First-principles data

1. Al2Pd2Ce (P4/nmm, tetragonal): r²SCAN calculated density 7.01 g/cm3, E_hull (compound itself excluded from the hull) 7 meV/atom, crystal binding energy relative to isolated atoms 4.73 eV atom⁻¹, density of states at the Fermi energy 0.73 per eV per atom
2. PtTiSi (Pnma, orthorhombic), (112) slab: r²SCAN WF 4.63 eV
3. NbLuSr2O6 (P21/c, monoclinic): DD-r2SCANH with spin-orbit coupling calculated VBM–CBM gap 5.75 eV
4. Cr2SiO4 (Fddd, orthorhombic): HSE06 calculated minimum direct energy gap 3.98 eV, calculated density 4.18 g/cm3, E_hull (compound itself excluded from the hull) 49 meV/atom
5. VAlCa2O5 (Ima2, orthorhombic), (501) slab: r²SCAN (remark: may be polar) γ_surf 1.55 J/m2
6. FePd4Pt5 (Cmmm), (131) surface: r²SCAN WF 5.11 eV
7. ZnCd2Se2S (Cmc21, orthorhombic): r2SCAN+rVV10 calculated density 5.31 g/cm3, E_hull (compound itself excluded from the hull) 22 meV/atom, crystal binding energy relative to isolated atoms 2.91 eV atom⁻¹
8. B2 TiZn (Pm-3m), (111) surface: r²SCAN γ_surf 2.33 J/m2